tetragonal Co4Rh [I4/m, tetragonal]
functional: r2SCAN meta-GGA
net spin moment: 1.72 Bohr magnetons per atom

triclinic BeGeW2Te6 [P-1, triclinic]
functional: r²SCAN+rVV10
formation energy from the elements: -0.12 eV per atom